First-principles data

Cl2LiRb (space group P4/nmm), neutral native Li interstitial, 32-site supercell, all Δμ = 0 relative to the elemental phases; GGA-PBEsol; defect formation energy: 1.61 eV
Ge9Si7 (space group Pmm2), neutral Ge vacancy (site 6 of 9), 32-atom cell, Ge-rich; optPBE-vdW (remark: doubtful: it includes the strain energy of another functional's geometry); defect formation energy: 2.11 eV
Sr5MgZn2 (space group Fmmm), neutral Zn-on-Mg antisite, 32-atom cell, from the pure elements; PET-MAD-S 1.6 (machine-learned potential); defect formation energy: -0.22 eV
RuSb2Y6 (space group P-62m), neutral Y vacancy (11-fold site), 27-site supercell, all Δμ = 0 relative to the elemental phases; HSE (remark: doubtful: it includes the strain energy of another functional's geometry); defect formation energy: 1.67 eV
Al5N4P (space group I-4m2), neutral P vacancy, 50-site supercell, all Δμ = 0 relative to the elemental phases; MACE-MPA-0 (machine-learned potential); defect formation energy: 1.20 eV
Li2HgHF6 (space group C2/m), neutral F vacancy (next to 1 Hg and 2 Li), 30-atom cell, from the pure elements; GGA-PBEsol; defect formation energy: 1.04 eV
CMo6N3Ti2 (space group C2), neutral N vacancy (next to 6 Mo), 36-site supercell, all Δμ = 0 relative to the elemental phases; HSE (remark: doubtful: it includes the strain energy of another functional's geometry); defect formation energy: 1.72 eV
Co7Mn (space group Fm-3m), neutral Co-on-Mn antisite, cobalt-rich, 32 atoms/cell; GGA-PBEsol; defect formation energy: 0.31 eV
CaGa3Al (space group I4mm), neutral Ca vacancy, 25-atom cell, from the pure elements; HSE (remark: doubtful: it includes the strain energy of another functional's geometry); defect formation energy: 2.44 eV
AlInMg3O6 (space group R3m), neutral O vacancy (site 6 of 6), 33-site supercell, all Δμ = 0 relative to the elemental phases; GGA-PBEsol; defect formation energy: 4.73 eV
Ge5Si2Sn5 (space group Cm), neutral Si-on-Ge antisite (next to 2 Ge and 2 Sn), 36-site supercell, all Δμ = 0 relative to the elemental phases; r²SCAN; defect formation energy: 0.12 eV
Cu6InSi (space group Pmm2), neutral Cu-on-Si antisite, 32-site supercell, all Δμ = 0 relative to the elemental phases; HSE (remark: doubtful: it includes the strain energy of another functional's geometry); defect formation energy: 0.30 eV